- reaction Ir(C2H4)2(Cp)* → Ir(cyclo[CCHCHCHCH])(C2H4)2* + H* on Ir(111) precovered with 5.6 NH per nm², 1.61 nm² cell: r2SCAN+rVV10//rev-vdW-DF2 (remark: the same calculation in rev-vdW-DF2 missed its lab check on clean surfaces' barriers; counts from the reactant's rearranged layer; the search may have missed a lower arrangement of the layer) energy of the transition state relative to the gas-phase reactant -0.61 eV
- acac ligand detachment from Ru(acac)3* to give Ru(acac)2* + acac* on Ru(0001) with O preadsorbed at 5.0 × 10¹⁴ atoms/cm², 1.59 nm² cell, acac: acetylacetonate: rev-vdW-DF2 (remark: this method missed its lab check on clean surfaces' barriers; the barrier may be far too high, as the path may not begin at the reactant's lowest pose; any barrier to entering the layer is left out; DFT didn't follow the whole path) energy of the transition state relative to the gas-phase reactant -1.58 eV
- the reaction CH3CH2OH* → CH2CH2OH* + H* on Rh(111) precovered with 1.9 (EtCp) per nm², 1.57 nm² cell: rev-vdW-DF2 (remark: this method missed its lab check on clean surfaces' barriers; any barrier to entering the layer is left out) energy of the transition state relative to the gas-phase reactant 0.17 eV
- elementary step CH3CH(CH3)OH(ad) → CH3CH(CH2)OH(ad) + H(ad) on acac-modified Mo(110) (ligand density 2.3 nm⁻²), 1.75 nm² cell, acac: acetylacetonate: rev-vdW-DF2 (remark: this method missed its lab check on clean surfaces' barriers; the layer has a lower arrangement that the search missed; any barrier to entering the layer is left out) energy of the transition state relative to the gas-phase reactant 0.23 eV